Simulation summary

Compound, Case, Method, Remark, Result
amorphous In2O3, "In atom (bonded to 6 O at 2.06 to 2.33 Å), pristine structure from quench run 5", HSE06 on r2SCAN geometries, "such values missed their lab check, which had only other elements; a learned potential made the glass", QCC C_Q for In-115 -192 MHz
IrH(CO)4(a) → Ir(CO)4(a) + H(a) on the Ir(111) surface with a preadsorbed oxygen density of 7.8 atoms/nm², 1.03 nm² surface supercell, optB88-vdW//rev-vdW-DF2, "the same calculation in rev-vdW-DF2 missed its lab check on clean surfaces' barriers; the layer rearranges into a higher form than its reference, and a lower one may exist; an adsorbed state may be short-lived", transition-state energy relative to the adsorbed reactant 0.03 eV